AlCl3 adsorbed on Mo(110); r2SCAN+rVV10//rev-vdW-DF2 (remark: the same calculation in rev-vdW-DF2 missed its lab check on binding energies; some starts fell apart, so it may be short-lived); ΔG<sub>ads</sub> (harmonic approximation, 200 °C, 10 Pa): -1.50 eV; ΔG<sub>ads</sub> (harmonic approximation, 300 °C, 10 Pa): -1.26 eV; ΔG<sub>ads</sub> (harmonic approximation, 400 °C, 10 Pa): -1.02 eV